First-principles data

## ScAlCO (P63mc), temperature: 300, bands: hse06, carriers: electrons, doping: 19
strained cells' levels (r2SCAN, without spin-orbit coupling) results
electrons' deformation potential: 2.2 eV

## MgTlIn (P-62m)
r²SCAN results
density: 7.30 g/cm³
energy above competing phases: 98 meV/atom
cohesive energy: 2.06 eV/atom
states at Fermi level: 0.40 per eV per atom

## trigonal AgIr2 (P-3m1, #164)
r²SCAN results
shear modulus: 104 GPa
Young's modulus: 273 GPa

## orthorhombic Pd2Sr3As3 (Cmcm, #63)
r2SCAN, with independent particles results
film's extinction coefficient k at 248 nm: 1.53
film's refractive index n at 248 nm: 2.03

## orthorhombic TaTiRbO5 (Pnma, #62)
G₀W₀@r2SCAN, with spin-orbit coupling where it matters, at 300 K results
density-of-states mass of the holes by G0W0: 18.38 mₑ

## orthorhombic SrSbO2Cl (Cmcm, #63)
r2SCAN+rVV10 results
net moment: 0.00 μB/atom

## monoclinic TlSeS(001) surface (C2, #5)
r2SCAN+rVV10 results
surface energy: 0.28 J/m2

## tetragonal GaFeTa4 (P4/mcc, #124)
r²SCAN results
energy of formation: -0.16 eV/atom

## monoclinic WLu2O6 (P2/c, #13)
r²SCAN results
lattice thermal conductivity along a at 300 K by the Boltzmann equation in r2SCAN: 4.88 W/(m K)
lattice thermal conductivity along b at 300 K by the Boltzmann equation in r2SCAN: 5.72 W/(m K)
lattice thermal conductivity along c at 300 K by the Boltzmann equation in r2SCAN: 4.91 W/(m K)
free path beyond which half of the heat is carried at 300 K by the Boltzmann equation in r2SCAN: 51.2 nm
mean lattice thermal conductivity with one isotope of each element at 300 K by the Boltzmann equation in r2SCAN: 5.10 W/(m K)
share of the heat-carrying phonons' scattering that is by four-phonon collisions at 300 K by the Boltzmann equation in r2SCAN: 4.0 %

## NaCaSiO3(OH) (P21)
r²SCAN results
bulk modulus: 88 GPa

## trigonal titanium disulphide (P-3m1, #164)
r2SCAN with the gap of HSE06, with independent particles results
film's extinction coefficient k at 365 nm: 0.96
film's refractive index n at 365 nm: 2.13

## hexagonal Bi2Ge3O9 (P6_3/m, #176)
HSE06+D3 results
computed least direct gap: 4.60 eV
density: 6.31 g/cm³
energy above competing phases: 34 meV/atom

## cubic BiCo6Y12 (Im-3, #204)
r²SCAN results
shear modulus: 31 GPa
Young's modulus: 79 GPa

## GeO2 (Fdd2)
r2SCAN+rVV10 results
bulk modulus: 26 GPa
experimental value: GeO2 (amorphous): bulk modulus = 23.9 GPa

## orthorhombic barium zinc fluoride (Cmc2_1, #36)
r2SCAN+rVV10 results
remark: without LO-TO splitting
top optical phonon: 499 cm-1

## LaYO3 (R3c)
r²SCAN results
static permittivity: 20.1
experimental value: LaYO3 (Pnma): static permittivity = 29 (film, La2O3 and Y2O3 combined 1:1)